Computed values

At the r²SCAN+rVV10 level, KSnTaS5 (P1) shows a total magnetic moment per atom of 0.00 μB per atom.

According to r²SCAN+rVV10, AgBr (Cmcm) has a total magnetic moment per atom of 0.00 μB per atom.

At the r2SCAN level, Na3CuO2 (Ibam) shows a total magnetic moment per atom of 0.00 μB per atom.

According to r²SCAN+D4, SiPCl (P3m1) has a total magnetic moment per atom of 0.00 μB per atom.

According to r²SCAN+rVV10, KCuZrS3 (Cmcm) has a total magnetic moment per atom of 0.00 μB per atom.

According to r²SCAN+rVV10, Cs3NbSe2S2 (Fmm2) has a total magnetic moment per atom of 0.00 μB per atom.

According to r2SCAN, Li2Mg5Hf10N16 (R-3m) has a total magnetic moment per atom of 0.00 μB per atom.

At the r²SCAN+rVV10 level, RbNaS (P4/nmm) shows a total magnetic moment per atom of 0.00 μB per atom.

According to PBEsol, ScZrN2 (P4/mmm) has a total magnetic moment per atom of 0.00 μB per atom.

According to r2SCAN, Rb2ZnTiO4 (Cmc21) has a total magnetic moment per atom of 0.00 μB per atom.

According to r2SCAN, Sr2(BH4)I3 (Pm) has a total magnetic moment per atom of 0.00 μB per atom.

According to r2SCAN, ScIrSi2 (Pnma) has a total magnetic moment per atom of 0.00 μB per atom.

According to PBEsol, RhPdSi (F-43m) has a total magnetic moment per atom of 0.00 μB per atom.

At the r2SCAN level, Li2SrMg2Pt (P-3m1) shows a total magnetic moment per atom of 0.00 μB per atom.

At the r²SCAN+D4 level, AlSCl7 (trichlorosulfonium tetrachloroaluminate) (R3m) shows a total magnetic moment per atom of 0.00 μB per atom.

According to r2SCAN, Pb2ScF7 (Immm) has a total magnetic moment per atom of 0.00 μB per atom.

According to r²SCAN+D4, SbN2F7 (Cm) has a total magnetic moment per atom of 0.00 μB per atom.

At the r²SCAN+rVV10 level, LiLaSnSe4 (Ama2) shows a total magnetic moment per atom of 0.00 μB per atom.

At the r²SCAN+rVV10 level, Tl-1201 (TlSr2CuO5) shows a total magnetic moment per atom of 0.00 μB per atom.

According to r2SCAN, BaPd2Cd2 (P4/nmm) has a total magnetic moment per atom of 0.00 μB per atom.

At the r²SCAN+rVV10 level, Cd2Os(CN)6 (cadmium hexacyanoosmate(II)) (P-31m) shows a total magnetic moment per atom of 0.00 μB per atom.

At the r2SCAN level, CsNbMoO6 (Cc) shows a total magnetic moment per atom of 0.00 μB per atom.

According to r²SCAN+D4, Cd2SCl2 (I-4m2) has a total magnetic moment per atom of 0.00 μB per atom.

At the HSE06 level, cubic cadmium telluride shows a total magnetic moment per atom of 0.00 μB per atom.

According to r2SCAN, LiAlF4 (Cmc21) has a total magnetic moment per atom of 0.00 μB per atom.

According to r²SCAN+rVV10, NH4BF4 (P-4) has a total magnetic moment per atom of 0.00 μB per atom.

According to r2SCAN, PtZnSi (F-43m) has a total magnetic moment per atom of 0.00 μB per atom.

According to r2SCAN, Th7Ru3 (P63mc) has a total magnetic moment per atom of 0.00 μB per atom.

According to r2SCAN, Na3PO4 (trisodium phosphate) (Pmn21) has a total magnetic moment per atom of 0.00 μB per atom.

According to r2SCAN, Au3TlGe (Amm2) has a total magnetic moment per atom of 0.00 μB per atom.

At the r²SCAN+rVV10 level, CsScSn2O6 (C2/m) shows a total magnetic moment per atom of 0.00 μB per atom.

According to r²SCAN+rVV10, Ga (gallium) (P-3m1) has a total magnetic moment per atom of 0.00 μB per atom.